Crystal	Space group	System	measured	Theory	Result
PdNi2Si3	P4mm	-	-	LDA	density of states N(E) averaged over approximately EF ± 0.4 eV 0.305 states/eV per atom
layered perovskite Sr2RuO4	I4/mmm	K substituting for Sr, 1 in 10	-	r²SCAN	density of states N(E) averaged over approximately EF ± 0.4 eV 0.476 states/eV per atom
Sn4Si4CGe7	#6	-	-	rMS-RPBEl	density of states N(E) averaged over approximately EF ± 0.4 eV 0.071 states/eV per atom
Ga5AlSn	#123	neutral Ga on the Sn site (Ga_Sn), 28-atom host supercell	-	PBEsol	density of states N(E) averaged over approximately EF ± 0.4 eV 0.413 states/eV per atom
Ba3Sr2Ca	#65	neutral interstitial O atom (O_i), 24-atom host supercell	-	PBEsol	density of states N(E) averaged over approximately EF ± 0.4 eV 1.338 states/eV per atom
D03-ordered Fe3Al	-	-	ordered moment 2.18 μB (DO3, for Fe, 300 K, Fe_II site, spin moment, corrected to perfect atomic order)	MVS	density of states N(E) averaged over approximately EF ± 0.4 eV 0.730 states/eV per atom; spin polarisation of the electronic states near the Fermi level -55.02 %; max. atomic spin moment ms 2.732 μB
θ-TaN	-	As on the Ta site (As_Ta), sublattice concentration 1/18	-	r²SCAN+SOC	density of states N(E) averaged over approximately EF ± 0.4 eV 0.096 states/eV per atom
Hf2TiMoN2	Amm2	B substituting for N (next to 4 Hf, 1 Mo and 1 Ti), 1 in 8	-	HISS	density of states N(E) averaged over approximately EF ± 0.4 eV 0.300 states/eV per atom